Simulation summary

Al8AsP7 (space group P3m1)
functional: RPBE
remark: doubtful: it includes the strain energy of another functional's geometry
mixing enthalpy with respect to P63mc AlAs and P63mc AlP: 3.008 meV atom⁻¹

Al2AsP (space group Pmc2_1)
functional: PBEsol
mixing enthalpy with respect to P63mc AlAs and P63mc AlP: 3.950 meV atom⁻¹